{"formula": "amorphous indium gallium zinc oxide with an atomic ratio of In:Ga:Zn = 3:2:1", "case": "O atom (bonded to 3 In and 1 Zn; 3.33 Å from the defect) at an O vacancy holding one H (charge -1; as H on metal; the missing O was bonded to 1 In, 1 Ga and 2 Zn; nearest metals Ga at 1.8 Å, Zn at 1.8 Å, In at 2.4 Å, Zn at 2.4 Å and Ga at 2.6 Å)", "xc": "DFT-r2SCAN", "remark": "such values missed their lab check; a learned potential made the glass; it may ionize in a larger cell; metals trap two of the electrons, and in HSE06 such forms are almost never as stable as charge +1", "C_Q (e²qQ/h) of ¹⁷O [MHz]": -2.35, "η (EFG)": 0.80}
{"formula": "amorphous indium gallium zinc oxide with an atomic ratio of In:Ga:Zn = 1:4:1", "case": "O atom (bonded to 2 In and 2 Ga; 2.86 Å from the defect) at an O vacancy (charge +2; the missing O was bonded to 1 In, 1 Ga and 1 Zn; nearest metals Ga at 2.4 Å, Zn at 2.6 Å, In at 2.6 Å, Ga at 2.8 Å and Ga at 2.9 Å)", "xc": "DFT-r2SCAN", "remark": "such values missed their lab check; a learned potential made the glass; the sign means little, as η is near 1", "C_Q (e²qQ/h) of ¹⁷O [MHz]": 2.08, "η (EFG)": 0.94}